Calculated properties

ordered AlTlS0.5Se1.5 in P3m1, -3% biaxial strain in the (0001) plane
functional: optPBE-vdW
V/N: 22.9 Å^3/atom

Ti2N2O in I4/mmm
functional: LDA
V/N: 13.7 Å^3/atom